First-principles data

CrRu2Sn (space group R-3m)
functional: SevenNet-l3i5 (machine-learned potential)
enthalpy of formation: -0.1 eV atom⁻¹

Ir3Ga2Al intermetallic (space group P4/mmm, no. 123)
functional: PET-OMat-S (machine-learned potential)
enthalpy of formation: -0.6 eV atom⁻¹

silver gold lead oxide (AgAuPbO2) (space group C2/c, no. 15)
functional: MACE-MPA-0 (machine-learned potential)
enthalpy of formation: -0.6 eV atom⁻¹

tantalum niobium carbide (TaNb5C3) (space group R3, no. 146)
functional: DFT (PBEsol)
enthalpy of formation: -0.6 eV atom⁻¹